Calculations on VCr$_{3}$Pt$_{12}$ (space group P4/mmm) with r2SCAN meta-GGA yield a saturation magnetisation μ_0M_s of 0.50 T and a spin polarization at the Fermi level of 51 %.
With r2SCAN meta-GGA, we obtain for Mg$_{5}$In (space group Cm) a volume-normalized absorption cross section of a small nanosphere in water (400–700 nm) of 4.7 μm²/μm³ and a volume-normalized absorption cross section of a small nanosphere in water (700–1350 nm) of 1.2 μm²/μm³.
With r2SCAN meta-GGA, we obtain for PbUO$_{4}$ (space group Pbcm) an electric field gradient (EFG) V$_{zz}$ at lead nuclei of -14.6 ×10²¹ V/m², an asymmetry parameter of the electric field gradient at Pb of 0.95, an electric field gradient (EFG) V$_{zz}$ at uranium nuclei of 45.0 ×10²¹ V/m² and an asymmetry parameter of the electric field gradient at U of 0.09.
Calculations on iridium-193 Mössbauer spectra of CrMnIr$_{6}$ (space group P4/mmm) with r2SCAN meta-GGA yield a mean isomer shift δ with respect to metallic iridium of 0.57 mm/s.